Within PBE, a nanosheet of AlGaCdS$_{4}$ (constrained to the AlGaMgS$_{4}$ lattice) is found to have a mean density of states in a window of roughly ±0.2 eV centred on E$_{F}$ of 0.254 states/eV per atom.
Within LDA (VWN), WPCl in P-6m2 (P = 1 GPa) is found to have a mean density of states in a window of roughly ±0.2 eV centred on E$_{F}$ of 0.644 states/eV per atom.
titanium monoaluminide in P4/nmm (-1% uniaxial strain parallel to [100]) was studied in vdW-DF-cx, where its mean density of states in a window of roughly ±0.2 eV centred on E$_{F}$ equals 0.919 states/eV per atom, its average v$_{F}$ equals 2.705 10⁵ m/s, its strain energy equals 0.750 meV atom⁻¹ and its uniaxial stress (tension positive) equals -1.581 GPa.
TiNb$_{4}$C$_{2}$N$_{3}$ in R-3m (P = 7.5 GPa) was studied in PBE, where its mean density of states in a window of roughly ±0.2 eV centred on E$_{F}$ equals 0.385 states/eV per atom.
Within PBE, TaCu in R-3m is found to have a mean density of states in a window of roughly ±0.2 eV centred on E$_{F}$ of 0.767 states/eV per atom and an average v$_{F}$ of 5.412 10⁵ m/s.
Mg2SmNd in Fm-3m was studied in r²SCAN, where its mean density of states in a window of roughly ±0.2 eV centred on E$_{F}$ equals 3.659 states/eV per atom, its average v$_{F}$ equals 0.890 10⁵ m/s, its spin polarization around the Fermi energy equals 77.89 % and its highest spin magnetic moment among all atomic sites equals 5.849 μB.
Within LDA, Sc$_{2}$PtGa in Fm-3m is found to have a mean density of states in a window of roughly ±0.2 eV centred on E$_{F}$ of 0.626 states/eV per atom and an average v$_{F}$ of 4.457 10⁵ m/s.
Within PBEsol, Ta$_{2}$NbC$_{3}$ in Immm is found to have a mean density of states in a window of roughly ±0.2 eV centred on E$_{F}$ of 0.313 states/eV per atom.
WMoN$_{2}$ in Pmm2 was studied in r²SCAN, where its mean density of states in a window of roughly ±0.2 eV centred on E$_{F}$ equals 0.507 states/eV per atom.
Experiment gives LaFeO3 (Pnma) an ordered moment of 4.6 μB (for Fe). Within revPBE, LaFeO3 in R-3c (started as R3c) is found to have a mean density of states in a window of roughly ±0.2 eV centred on E$_{F}$ of 0.510 states/eV per atom, a spin polarization around the Fermi energy of -64.43 % and a highest spin magnetic moment among all atomic sites of 2.644 μB.
Within PBEsol, CaZn2Sb2 in I4/mmm (at 4 GPa) is found to have a mean density of states in a window of roughly ±0.2 eV centred on E$_{F}$ of 0.328 states/eV per atom.
AuCu3Sn4 in P2/m was studied in RPBE, where its mean density of states in a window of roughly ±0.2 eV centred on E$_{F}$ equals 0.355 states/eV per atom.
body-centered cubic titanium was studied in PBE, where its mean density of states in a window of roughly ±0.2 eV centred on E$_{F}$ equals 2.320 states/eV per atom and its average v$_{F}$ equals 2.957 10⁵ m/s.
As measured, unstrained Fe0.5Ni0.5 (alloy, Fm-3m) has an ordered moment of 2.6 μB (for Fe, neutron diffraction and magnetometry). Within PW91, NiFe in C2/m (+1.5% uniaxial strain along [010]) is found to have a mean density of states in a window of roughly ±0.2 eV centred on E$_{F}$ of 0.958 states/eV per atom, an average v$_{F}$ of 2.631 10⁵ m/s, a spin polarization around the Fermi energy of -64.90 % and a highest spin magnetic moment among all atomic sites of 2.570 μB.
Within LDA, Ga$_{2}$PSb in R3m (-3% (0001) biaxial strain) is found to have a mean density of states in a window of roughly ±0.2 eV centred on E$_{F}$ of 0.057 states/eV per atom, a strain energy of 21.34 meV atom⁻¹ and an average in-plane normal stress (+ tensile, − compressive) of -5.028 GPa.
Ti$_{2}$AgZn in P4/mmm was studied in vdW-DF, where its mean density of states in a window of roughly ±0.2 eV centred on E$_{F}$ equals 1.101 states/eV per atom, its average v$_{F}$ equals 3.165 10⁵ m/s, its spin polarization around the Fermi energy equals -14.88 % and its highest spin magnetic moment among all atomic sites equals 0.463 μB.